Computed values

Task: estimate the PBE result for the (010) surface of HfZrO4 (Pmmn) (3.6 Å film).
Answer: EA 2.53 eV

Q: What does PBE give for the (11-20) surface of AlB2-type VB2 (P6/mmm) (7.5 Å film)?
A: The average nearest-neighbor distance is 1.898 Å, the film thickness (nucleus to nucleus) is 6.037 Å and the minimum interatomic distance is 1.685 Å.

Q: What does PBEsol give for the neutral point defect v_{Cr} in AuCrS₂ (R-3m) (32-atom supercell, referenced to the pure elements)?
A: The defect formation energy is 3.21 eV.

Task: estimate the PBE result for InGaAlP3 (Cm) (remark: doubtful).
Answer: CBM effective mass 0.36 m₀

Q: What does rVV10 give for a 2D slab of TaSnSe$_4$ (#10) (1 layer) (remark: doubtful: the cell's symmetry or starting geometry may have kept it from a lower structure)?
A: The electronic density of states near the Fermi level (within about 0.2 eV) is 0.429 states/eV per atom.

Task: estimate the PBEsol result for Mg$_3$Cd$_2$BeZn$_2$S$_8$ (#35).
Answer: ΔH$_f$ -1.00 eV atom⁻¹

Q: What does r²SCAN give for Ba$_2$Pb$_2$Hf$_2$ZrTiO$_{12}$ (#69)?
A: The calculated electronic band gap is 3.23 eV.

Q: What does PBEsol give for a wurtzite InP(10$\bar{1}$0) slab (14.5 Å film) (remark: doubtful: it includes the strain energy of another functional's geometry)?
A: The surface formation energy is 0.59 J/m2.
When InP (F-43m) is measured, the surface energy is 0.86 J/m² ((110) face, fracture surface energy).

Q: What does PBE give for TiTaNi$_2$Al$_4$ (#25)?
A: The atomic volume is 14.7 Å³/atom.

Q: What does SCAN give for a Ga$_3$Al$_2$As$_3$Sb$_2$(100) slab (#119) (4.2 Å film)?
A: The EA is 4.04 eV.

Q: What does HSEsol give for an Al$_3$InP$_2$Sb$_2$(010) slab (#8) (8.4 Å film)?
A: The EA is 3.95 eV.

Q: What does PBEsol give for a GaAlP$_2$(100) slab (#31) (5.8 Å film)?
A: The average nearest-neighbor distance is 2.328 Å, the film thickness (nucleus to nucleus) is 4.224 Å and the minimum interatomic distance is 2.297 Å.